Computed values

According to PBEsol, Si solute at the Σ13(320)[001] symmetric tilt grain boundary of fcc Cu (1.45 solute atoms per nm²) (remark: the same calculation in r2SCAN missed its lab check) has a ΔE_seg of the lowest-energy segregation site vs. the most stable bulk Cu site (negative = favourable) of -0.31 eV.